DFT results

When the Mg–Mn complex (Mg_Ga–Mn_Ga) in gallium mononitride (charge 0, spin 3/2, about Cs symmetry, nucleus: Ga with 4 N at 1.94 to 1.98 Å, 3.17 Å from the atom with the most spin, mean of 2 alike) is calculated with PBEsol on HSE06 geometries (remark: the isotropic part lacks core polarization), the ⁶⁹Ga isotropic hyperfine coupling is 14.6 MHz and the axial hyperfine coupling constant b of ⁶⁹Ga (with A∥ = a + 2b) is 0.94 MHz.
When the Al–Be complex (Al_Ga–Be_Ga) in monoclinic gallia (charge 0, spin 1/2, on the Ga site with 4 O at a mean 1.84 Å and the Ga site with 6 O at a mean 2.00 Å, about C1 symmetry, nucleus: Ga with 6 O at 1.92 to 2.08 Å, 2.08 Å from the atom with the most spin, the lower in isotropic coupling's size of 2 such) is calculated with PBEsol on HSE06 geometries (remark: the isotropic part lacks core polarization), the ⁶⁹Ga isotropic hyperfine coupling is -55.7 MHz and the axial hyperfine coupling constant b of ⁶⁹Ga (with A∥ = a + 2b) is -0.90 MHz.
When Ga on Al's site next to S on N's site in wurtzite AlN (P63mc) (charge 0, spin 1/2, about Cs symmetry, nucleus: Ga with 3 N at 1.96 to 1.97 Å, 1 S at 2.36 Å and 1 Al at 2.63 Å, part of the defect and with the most spin) is calculated with DD-PBE0 on HSE06 geometries (remark: the isotropic part lacks core polarization), the ⁶⁹Ga isotropic hyperfine coupling is 1401 MHz and the axial hyperfine coupling constant b of ⁶⁹Ga (with A∥ = a + 2b) is 78.6 MHz.
When Pd on the Ga site (Pd_Ga) in gallium monoarsenide (charge 0, spin 3/2, about Td symmetry, nucleus: Ga with 4 As at 2.45 to 2.46 Å, 3.99 Å from the atom with the most spin, mean of 12 alike) is calculated with r2SCAN on HSE06 geometries (remark: the ground state is unsure; the isotropic part lacks core polarization; in a test radical the isotropic part was over 25% off the all-electron value), the ⁶⁹Ga isotropic hyperfine coupling is 11.2 MHz and the axial hyperfine coupling constant b of ⁶⁹Ga (with A∥ = a + 2b) is 1.96 MHz.